DFT results

Task: estimate the r2SCAN+U result for KNa2CeI6 in R3.
Answer: minimum Ce–I interatomic distance 3.16 angstrom, minimum Na–I interatomic distance 3.18 angstrom and minimum K–I interatomic distance 3.44 angstrom

Task: estimate the r2SCAN+rVV10 result for Ca7Bi3N2 in I4/mmm.
Answer: minimum Ca–N interatomic distance 2.42 angstrom and minimum Ca–Bi interatomic distance 3.25 angstrom

Task: estimate the r2SCAN result for Ta2NiPd6 in Fmmm.
Answer: unscreened Drude plasma frequency ħω_p 3.13 eV, minimum unscreened ħω_p over polarizations 2.67 eV, lowest plasmon energy ħω_pl 9.97 eV, solar absorptance of an opaque sample 40 %, daylight transmission at 10 nm thickness 17 % and width of the hyperbolic region 0.00 eV

Q: What does r2SCAN+U shifted to the HSE06 gap give for CrZnMg14O16 in Pmmm?
A: The static refractive index n(0) is 1.74, the high-frequency dielectric constant is 3.03, the RI at 589 nm is 1.78, the long-wavelength birefringence is 0.061, the double refraction for 589 nm light is 0.118 and the direct-transition absorption onset at α = 1 × 10⁴ cm⁻¹ is 2.90 eV.

Task: estimate the r2SCAN result for Rh2MgNa2O6 in C2/m.
Answer: max. atomic-sphere spin moment ms 0.55 Bohr magnetons

Task: estimate the r2SCAN result for Al4Cu2Hf3 in C2/m.
Answer: mean interband ε″ (800–2500 nm) 27

Q: What does HSE06 give for CsIn5Br6 in C2/m?
A: The calculated energy gap is 2.1 eV.

Q: What does r2SCAN give for Sn4Ag in P4/nbm?
A: The mean Bader atomic volume of silver is 21.0 Å³ and the mean Bader atomic volume of tin is 27.1 Å³.